Th2Fe17 in R-3m | r2SCAN meta-GGA | ΔE_f 0.01 eV per atom
tetragonal RbLiMnI4 in I-4, tetragonal | r2SCAN+U+rVV10 | ΔE_f -1.19 eV per atom
monoclinic Cs3LiV2Cl9 in C2/m, monoclinic | r2SCAN+U+rVV10 | ΔE_f -1.97 eV per atom
tetragonal Ba2SrCaRh in P4/mmm, tetragonal | r2SCAN meta-GGA | ΔE_f -0.14 eV per atom
hexagonal MgRh6Si4 in P-6m2, hexagonal | r2SCAN meta-GGA | ΔE_f -0.85 eV per atom
Ba4Pt3Zn in Pmm2 | r2SCAN meta-GGA | ΔE_f -0.72 eV per atom
IrV2S4 in C2/m | r2SCAN meta-GGA | ΔE_f -0.95 eV per atom
Ti5MnCo6 in Cmmm | r2SCAN meta-GGA | ΔE_f -0.40 eV per atom